Computed values

## perovskite (SrZrO3)_8 cell with Sc occupying 1 and Nb occupying 1 of the Zr positions, most stable configuration found, cell and ions fully relaxed, P-1 symmetry
r2SCAN+rVV10 results
remark: not checked against measurements
average bond length at the Sc sites: 2.103 angstrom
shortest Sc bond length: 2.080 angstrom
effective coordination number of Sc: 5.9
maximum displacement of scandium atoms from their ideal sites: 0.00 angstrom
maximum displacement of oxygen atoms from their ideal sites: 0.49 angstrom

## t-ZrO2 (space group P42/nmc) with 6.25% Sc on cation sites, 1.56% compensating V_O and 3.12% uncompensated V_O, each per O site, fully relaxed, single Zr30Sc2O61 SQS
r2SCAN+rVV10 results
d_mean(Sc), bond length: 2.148 angstrom
d_mean(O), bond length: 2.155 angstrom